{"formula": "wurtzite AlN", "sg": "P63mc", "case": "Ge on Al's site next to a vacancy of N, charge -3, spin 1/2, about Cs symmetry, nucleus: Al with 3 N at 1.90 to 1.93 Å and 1 Ge at 2.34 Å, 2.34 Å from the atom with the most spin, mean of 2 alike", "xc": "DD-PBE0 on HSE06 geometries", "e²qQ/h of ²⁷Al [MHz]": -5.23, "local spin population from Voronoi analysis [electrons]": 0.110}